{"formula": "indium zinc oxide (amorphous, 5 In per 1 Zn)", "case": "O atom (of a hydroxyl; neighbours Zn at 1.91 Å (which has 5 O), In at 2.10 Å (5 O); H at 1.005 Å; 1.0 Å from the defect) at interstitial H (charge -1; as a hydroxyl; nearest metals Zn at 2.3 Å, Zn at 2.6 Å, In at 2.7 Å, In at 2.7 Å and In at 3.0 Å)", "xc": "HSE06 ΔSCF on r2SCAN geometries", "remark": "a learned potential made the glass; it may ionize in a larger cell; metals trap two of the electrons, and in HSE06 such forms are almost never as stable as charge +1; includes a lasting rearrangement of the glass; without the cell's charged background, about 0.2 eV higher per unit of positive charge", "XPS chemical shift ΔE_b of the O 1s level relative to its mean in the defect-free film [eV]": 0.89}
{"formula": "amorphous phase of In-Ga-Zn-O with 1:4:1 cation stoichiometry", "case": "O atom (neighbours Ga at 1.83 Å (which has 5 O), Ga at 1.85 Å (5 O), In at 2.35 Å (7 O)), defect-free, quenched sample 5", "xc": "HSE06 ΔSCF on r2SCAN geometries", "remark": "not checked against measurements; a learned potential made the glass", "XPS chemical shift ΔE_b of the O 1s level relative to its mean in the defect-free film [eV]": -0.78}
{"formula": "amorphous phase of In-Ga-Zn-O with 2:3:1 cation stoichiometry", "case": "O atom (of a hydroxyl; neighbours Ga at 1.90 Å (which has 5 O), In at 2.22 Å (6 O), In at 2.54 Å (4 O); H at 0.977 Å; 0.98 Å from the defect) at interstitial H (charge -1; as a hydroxyl; nearest metals Ga at 2.3 Å, In at 2.7 Å, In at 2.8 Å, In at 3.1 Å and Ga at 3.2 Å)", "xc": "HSE06 ΔSCF on r2SCAN geometries", "remark": "a learned potential made the glass; it may ionize in a larger cell; metals trap two of the electrons, and in HSE06 such forms are almost never as stable as charge +1; without the cell's charged background, about 0.2 eV higher per unit of positive charge", "XPS chemical shift ΔE_b of the O 1s level relative to its mean in the defect-free film [eV]": 1.63}
{"formula": "amorphous In-Zn oxide (In:Zn = 1:2)", "case": "O atom (of a hydroxyl; neighbours In at 2.15 Å (which has 6 O), In at 2.16 Å (5 O); H at 1.005 Å; 1.01 Å from the defect) at interstitial H (charge +1; as a hydroxyl; nearest metals Zn at 2.2 Å, In at 2.5 Å, In at 2.7 Å, Zn at 2.8 Å and Zn at 2.9 Å)", "xc": "r2SCAN ΔSCF", "remark": "a learned potential made the glass; without the cell's charged background, about 0.2 eV higher per unit of positive charge", "XPS chemical shift ΔE_b of the O 1s level relative to its mean in the defect-free film [eV]": 0.76}
{"formula": "α-quartz SiO2", "case": "Ge–Li complex (Ge_Si–Li_i), charge +1, atom: O with 1 Si at 1.64 Å, 1 Ge at 1.77 Å and 1 Li at 1.93 Å, 1.8 Å from the defect", "xc": "r2SCAN ΔSCF", "remark": "such values missed their lab check", "O 1s core-level shift (CLS) referenced to the ideal bulk crystal [eV]": 1.23, "initial-state contribution to the O 1s core-level shift relative to the perfect crystal [eV]": 1.63, "core-hole screening component of the oxygen 1s XPS chemical shift vs. the defect-free crystal [eV]": -0.40}
{"formula": "hydroxylated monoclinic HfO2(-111), with 2.3 terminal OH, 2.3 bridging OH and 2.3 H2O per nm²", "case": "O atom (bonded to O and 2 Hf of the surface) of adsorbed atomic O, coverage 0.76 per nm²", "xc": "PBEsol ΔSCF on r2SCAN+rVV10 geometries", "remark": "not checked against measurements; less sure, as electrons probably drifted into a level that the hole pulls down", "O 1s chemical shift referenced to the oxygen atom bonded to 2 H in the free H2O molecule [eV]": -2.80}
{"formula": "α-Al2O3", "sg": "R-3c", "case": "Y on Al's site next to interstitial O, charge 0, atom: O with 1 O at 1.43 Å, 1 Al at 1.72 Å and 1 Y at 2.36 Å, part of the defect", "xc": "PBEsol ΔSCF on r2SCAN geometries", "remark": "such values missed their lab check", "O 1s core-level shift (CLS) referenced to the ideal bulk crystal [eV]": 1.12}
{"formula": "SiO2-on-silicon system with (001) substrate orientation", "case": "O atom (bonded to 2 Si at 1.61 to 1.65 Å with an angle of 153°; 3.5 Å from the defect's centre; 0.4 Å into the amorphous SiO2 from the interface) at a Si dangling bond (backed by three Si) (charge 0; spin moment 1 μB; 0.8 Å into the Si from the interface) in a stack", "xc": "PBEsol ΔSCF on HSE06 geometries", "remark": "atoms' shifts narrowly missed their lab check; one small model of the interface; the mean of any spin-split line", "O 1s BE shift (reference: mean peak position inside the amorphous SiO2, defect absent) [eV]": -1.03}